Simulation summary

crystal	symmetry	method	remark	hole effective mass m_h* harmonically averaged over directions [m_0]
rubidium calcium magnesium fluoride Rb2CaMgF6	#225	AK13	doubtful	4.607